First-principles data

When the reaction OH* + PhPO3H2 → C6H6O3P* + H2O (PhPO3H2 = phenylphosphonic acid) on methylated amorphous SiO2 (a model of SiOCH), with 2.8 Si-CH3 and 1.4 OH per nm² (1.45 nm² cell) is calculated with optB88-vdW//r²SCAN+rVV10 (remark: r2SCAN+rVV10 missed its lab check on barriers; one patch of a glass that a learned potential made; the slab may have a lower form), the activation barrier from the adsorbed state is 2.05 eV and the TS energy relative to separated reactants is 0.43 eV.
When an O atom (bonded to 1 In and 2 Ga; to 1 In, 2 Ga and 1 Zn without the defect; 2.89 Å from the defect) at an O vacancy (charge +2; the missing O was bonded to 2 Ga and 1 Zn; nearest metals Ga at 2.5 Å, Ga at 2.9 Å, Zn at 3.0 Å, Ga at 3.6 Å and In at 3.8 Å) in amorphous InGaZnO4 of low density (4.75 g/cm³) is calculated with r2SCAN meta-GGA (remark: not checked against measurements; a learned potential made the glass; without the cell's charged background, about 0.2 eV higher per unit of positive charge; with the core hole its sign may differ), the initial-state O 1s core-level shift (CLS) from the mean O binding energy in the defect-free film is 0.52 eV and the change in the atom's initial-state O 1s binding energy on introducing the defect is 0.58 eV.
We ran rev-vdW-DF2 on the decomposition of surface-bound CH3CHC(O)CHCCHC to surface-bound CH2CHC(O)CHCCHC and hydrogen adatom on Ru(0001) (remark: this method missed its lab check) and found that its activation energy from the adsorbed reactant is 0.33 eV.
We ran DLPNO-CCSD(T)/CBS//B3LYP-D4 plus ωB97M-V/SMD solvation on the Si–O cleavage reaction of Si(OH)2F-OH with HF2⁻ (solvent: water) (1 M etchant, 3 more waters treated explicitly, associative channel) (remark: this method missed its lab check) and found that its activation free energy at 25 °C (largest rise from the reactants or any earlier minimum) is 35.6 kJ mol⁻¹ and its lg(k/s⁻¹) per bond from Eyring theory at 25 °C and c(etchant) = 1 mol/L is 6.5.
When Zr-site W (W_{Zr}) in monoclinic ZrO2 (P2_1/c) (N↑ − N↓ equivalent to 0 μB at q = +2 and 1 μB at q = +1) is calculated with DD-r²SCAN (remark: such values missed their lab check), the vertical emission energy for recombination of a conduction band electron with the defect in charge state +2 is 1.82 eV and the Franck-Condon photoionization energy for electron release from charge +1 is 3.70 eV.
When the CN + Cl⁻ channel of DEA to gaseous ClCN (parent molecule: cyanogen chloride) is calculated with B2GP-PLYP-D3(BJ)//ωB97X-D3(BJ) (remark: not checked against measurements), the thermodynamic threshold (T = 0 K) is 0.97 eV.
We ran harmonic transition-state theory on r²SCAN+rVV10//rev-vdW-DF2 on the bond scission of adsorbed Ti(CH3)2Cl2 that gives Ti(CH3)Cl2* and CH3* on the Al-terminated (110) surface of Al3Ti (remark: the same calculation in rev-vdW-DF2 missed its lab check on barriers; the saddle has no imaginary mode on a rigid slab) and found that its decadic logarithm of the forward rate coefficient in s⁻¹ at 200 °C is 8.0, its decadic logarithm of the forward rate coefficient in s⁻¹ at 300 °C is 9.1 and its decadic logarithm of the forward rate coefficient in s⁻¹ at 400 °C is 9.8.
When gaseous TaCl3(NMe2) (name: trichloro(dimethylamido)tantalum) is calculated with binary-encounter-Bethe (BEB) theory on Hartree-Fock orbitals with an ωB97M-V threshold (remark: not checked against measurements; Hartree-Fock's electronic state may differ from DFT's), the total ionisation cross section σ_ion for 8 eV electrons is 0.132 Å², the total ionisation cross section σ_ion for 10 eV electrons is 0.390 Å², the total ionisation cross section σ_ion for 12 eV electrons is 0.753 Å², the total ionisation cross section σ_ion for 15 eV electrons is 2.49 Å², the total ionisation cross section σ_ion for 20 eV electrons is 7.25 Å² and the total ionisation cross section σ_ion for 30 eV electrons is 13.9 Å².
When dissociation of adsorbed SiH2Cl2 into adsorbed SiHCl2 and an adsorbed H atom on Ni-terminated δ-Ni2Si(100) (axes b < a < c) is calculated with r²SCAN+rVV10//rev-vdW-DF2 (remark: not checked against measurements), the reaction energy E_rxn, non-interacting separate adsorbates is -0.29 eV.
We ran PBE0-D3(BJ)//ωB97X-D3(BJ) on the reaction AcOH(g) → CH2C(O)OH(g) + H(g) (parent molecule: acetic acid) (remark: not checked against measurements) and found that its BDE(0 K) is 4.04 eV.
We ran r²SCAN+rVV10 on the reaction O-H* + Hf(NO3)4 → O-Hf(NO3)3* + HNO3 on TiN(111) terminated by a full O overlayer where the next N plane would sit, with one H per three O (0.93 nm² supercell) and found that its ZPE(TS) − ZPE(separated reactants) is 0.00 eV.
When the gas-phase dissociative ionization e⁻ + CF3OCHF2 → CF3OCF2⁺ + H + 2 e⁻ (parent molecule: difluoromethyl trifluoromethyl ether) is calculated with CCSD(T)//ωB97X-D3(BJ), the thermodynamic threshold (T = 0 K) is 12.63 eV.